Formula	Symmetry	Case	Method	Remark	Result
WMoS2Te2	Cm	-	PBE0@PBE	-	calculated smallest direct gap 2.364 eV
InAl2GaAs3Sb	Cm	(010)-oriented surface, 6.2 Å film	DFT-r2SCAN	-	calculated band gap 0.59 eV
AuBr	P42/ncm	sheet, 4 layers	rev-vdW-DF2	-	electron affinity 4.07 eV
PtSeTe	P3m1	(11-20)-oriented surface, 3.9 Å film	DFT-PBE	-	calculated band gap 0.53 eV
SrCu2N2	P2/m	-	DFT-PBEsol	without LO-TO splitting	highest zone-center phonon frequency 696 cm-1
SiSSe	P3m1	freestanding sheet, 5 layers	r2SCAN+rVV10	-	cleavage energy 0.31 J/m2
In2SSe2	Cm	freestanding sheet, 1 layer	HSE06@PBE	doubtful	electron affinity 5.09 eV
Cu10Hg2Sb4S13	I-42m	Zn substituting for Cu (site 1 of 3), 1 in 10	RPBE	doubtful: it includes the strain energy of another functional's geometry	substitution energy -0.71 eV